EuPd3, (111) film, about 7 Å thick, with Sc for the outermost Eu
functional: HSE03
density of states within about 0.2 eV of the Fermi level: 0.303 states/eV per atom
spin polarisation near the Fermi level: 14.81 %
largest spin moment on one atom: 6.107 μB

WNi4 [I4/m], (101) surface, 6.0 Å film
functional: PBEsol
density of states within about 0.2 eV of the Fermi level: 1.217 states/eV per atom

Ca2MgSr2 [I4/mmm], (110) face, d_slab = 14.7 Å
functional: r2SCAN+SOC
density of states within about 0.2 eV of the Fermi level: 1.020 states/eV per atom

Co2Ga4IrNi [R-3m]
functional: HISS
density of states within about 0.2 eV of the Fermi level: 0.219 states/eV per atom
spin polarisation near the Fermi level: 3.63 %
largest spin moment on one atom: 1.653 μB

Ge2Ni6Si [P-62m], (10-10) face, d_slab = 22.2 Å
functional: r2SCAN
density of states within about 0.2 eV of the Fermi level: 0.401 states/eV per atom

IrSn2 [Fm-3m]
functional: WC
density of states within about 0.2 eV of the Fermi level: 0.451 states/eV per atom
mean Fermi velocity: 7.433 10⁵ m/s

F6K2NaZn [Fm-3m], (110) face, d_slab = 5.9 Å
functional: PBEsol
density of states within about 0.2 eV of the Fermi level: 0.729 states/eV per atom

MnPd4Ti3 [P4/mmm]
functional: vdW-DF3-opt1
density of states within about 0.2 eV of the Fermi level: 0.639 states/eV per atom